Formula & Symmetry & Theory & Remark & Result \\
\hline
WMoSeS3 & P3m1 & r2SCAN+rVV10 and r2SCAN & signs depend on the cell's orientation & piezoelectric stress coefficient (e15) 0.00 C/m²; piezoelectric stress coefficient (e22) 0.00 C/m²; piezoelectric stress coefficient (e31) 0.00 C/m²; piezoelectric stress coefficient (e33) 0.00 C/m² \\
Na2CdGe2S6 & Cc & r2SCAN & signs depend on the cell's orientation & piezoelectric stress coefficient (e31) 0.10 C/m²; piezoelectric stress coefficient (e32) -0.04 C/m²; piezoelectric stress coefficient (e33) 0.05 C/m²; piezoelectric stress coefficient (e35) 0.25 C/m² \\
ScAl3N4 & Cm & r2SCAN & signs depend on the cell's orientation & piezoelectric stress coefficient (e11) -0.96 C/m²; piezoelectric stress coefficient (e12) 0.44 C/m²; piezoelectric stress coefficient (e13) 0.03 C/m²; piezoelectric stress coefficient (e15) -1.00 C/m²; piezoelectric stress coefficient (e24) 0.31 C/m²; piezoelectric stress coefficient (e26) 0.15 C/m² \\
AlB12C2 & Cm & r2SCAN and HSE06 & signs depend on the cell's orientation & piezoelectric stress coefficient (e11) -0.73 C/m²; piezoelectric stress coefficient (e12) 0.57 C/m²; piezoelectric stress coefficient (e13) 0.50 C/m²; piezoelectric stress coefficient (e15) -0.60 C/m²; piezoelectric stress coefficient (e24) 0.11 C/m²; piezoelectric stress coefficient (e26) -0.45 C/m² \\
half-Heusler ZrRhSb & - & r2SCAN & signs depend on the cell's orientation & piezoelectric stress coefficient (e14) -0.32 C/m² \\
TaTeO5 & P1 & r2SCAN & signs depend on the cell's orientation & piezoelectric stress coefficient (e11) -0.62 C/m²; piezoelectric stress coefficient (e12) -0.91 C/m²; piezoelectric stress coefficient (e13) -0.83 C/m²; piezoelectric stress coefficient (e14) 0.54 C/m²; piezoelectric stress coefficient (e15) 0.50 C/m²; piezoelectric stress coefficient (e16) -0.74 C/m² \\
AgAlCr4S8 & F-43m & r2SCAN and PBEsol+U & signs depend on the cell's orientation & piezoelectric stress coefficient (e14) -0.12 C/m² \\
CuIn5Te8 & P-42m & r2SCAN+rVV10 and r2SCAN & signs depend on the cell's orientation & piezoelectric stress coefficient (e14) -0.16 C/m²; piezoelectric stress coefficient (e36) -0.16 C/m² \\
cesium chlorate & R3m & r2SCAN & signs depend on the cell's orientation & piezoelectric stress coefficient (e15) -0.09 C/m²; piezoelectric stress coefficient (e22) 0.03 C/m²; piezoelectric stress coefficient (e31) -0.07 C/m²; piezoelectric stress coefficient (e33) -0.10 C/m² \\
GaAl2N3 & Cm & r2SCAN & signs depend on the cell's orientation & piezoelectric stress coefficient (e31) -0.61 C/m²; piezoelectric stress coefficient (e32) 0.29 C/m²; piezoelectric stress coefficient (e33) 0.28 C/m²; piezoelectric stress coefficient (e35) 0.17 C/m² \\
KZnSb & P-6m2 & r2SCAN+rVV10 and r2SCAN & signs depend on the cell's orientation & piezoelectric stress coefficient (e22) -0.17 C/m² \\
Cu2ZnGeTe2S2 & C2 & r2SCAN & signs depend on the cell's orientation & piezoelectric stress coefficient (e14) -0.07 C/m²; piezoelectric stress coefficient (e16) 0.06 C/m²; piezoelectric stress coefficient (e21) 0.08 C/m²; piezoelectric stress coefficient (e22) 0.02 C/m²; piezoelectric stress coefficient (e23) -0.01 C/m²; piezoelectric stress coefficient (e25) -0.10 C/m² \\
yttrium calcium oxoborate & Cm & r2SCAN & signs depend on the cell's orientation & piezoelectric stress coefficient (e11) 0.25 C/m²; piezoelectric stress coefficient (e12) 0.46 C/m²; piezoelectric stress coefficient (e13) -0.18 C/m²; piezoelectric stress coefficient (e15) 0.24 C/m²; piezoelectric stress coefficient (e24) 0.26 C/m²; piezoelectric stress coefficient (e26) 0.62 C/m² \\
Zn3In2Se6 & R3 & r2SCAN+rVV10 and r2SCAN & signs depend on the cell's orientation & piezoelectric stress coefficient (e11) 0.11 C/m²; piezoelectric stress coefficient (e14) 0.02 C/m²; piezoelectric stress coefficient (e15) -0.13 C/m²; piezoelectric stress coefficient (e22) 0.00 C/m²; piezoelectric stress coefficient (e31) -0.12 C/m²; piezoelectric stress coefficient (e33) 0.19 C/m² \\
CaZn3F8 & Cm & r2SCAN & signs depend on the cell's orientation & piezoelectric stress coefficient (e31) 0.32 C/m²; piezoelectric stress coefficient (e32) -0.02 C/m²; piezoelectric stress coefficient (e33) 0.77 C/m²; piezoelectric stress coefficient (e35) -0.25 C/m² \\
NiV3O8 & P1 & r2SCAN+U and HSE06 & signs depend on the cell's orientation & piezoelectric stress coefficient (e11) 0.01 C/m²; piezoelectric stress coefficient (e12) 0.16 C/m²; piezoelectric stress coefficient (e13) 0.58 C/m²; piezoelectric stress coefficient (e14) 0.00 C/m²; piezoelectric stress coefficient (e15) -0.14 C/m²; piezoelectric stress coefficient (e16) -0.23 C/m² \\